Computed values

Calculations on S_i in Rh (space group Fm-3m, no. 225) (ground-state site, S–Rh coordination number 6, sulfur uptake from H2S with H2 evolution) with DFT (r2SCAN) (remark: not checked against measurements) yield a solution energy without ZPE correction of 2.10 eV and a zero-point-corrected energy of solution ΔE_sol of 2.05 eV. With scalar-relativistic Hartree-Fock, we obtain for the Al–Cd pair (neutral atoms, isolated) (lowest state found, classical two-body scattering using the repulsive portion of V(R), COM collision energy) (remark: not checked against measurements) a σ_m at 100 eV of 3.74 Å², a σ_m at 300 eV of 2.30 Å², a σ_m at 1000 eV of 1.14 Å² and a σ_m at 3000 eV of 0.544 Å². Calculations on the gas-phase dissociative ionization e⁻ + TiCl3(OtBu) → TiCl3 + OtBu⁺ (rearranged) + 2 e⁻ with B2GP-PLYP-D3(BJ)//ωB97X-D3(BJ) (remark: not checked against measurements) yield a thermodynamic threshold energy at 0 K of 10.36 eV. Calculations on the gas-phase dissociative electron attachment e⁻ + Si(OMe)2(OiPr) → Si(OMe)2 + OiPr⁻ with r2SCAN-D4//ωB97X-D3(BJ) (remark: not checked against measurements) yield a thermodynamic threshold energy at 0 K of 1.31 eV.